{"formula": "cubic ruthenium silicide RuSi", "sg": "Pm-3m", "case": "uniaxial tension along [111] superimposed on a constant hydrostatic tensile stress of 2 GPa, other stress components relaxed, stress and strain relative to the hydrostatic state", "xc": "r2SCAN", "remark": "past the first instability in r2SCAN", "relative change in volume ΔV/V_0 under 7.5% tensile strain [%]": 2.7, "relative change in volume ΔV/V_0 under 10% tensile strain [%]": 3.8, "relative change in volume ΔV/V_0 under 12.5% tensile strain [%]": 4.9, "relative change in volume ΔV/V_0 under 15% tensile strain [%]": 6.0, "relative change in volume ΔV/V_0 under 17.5% tensile strain [%]": 7.0, "relative change in volume ΔV/V_0 under 20% tensile strain [%]": 8.0}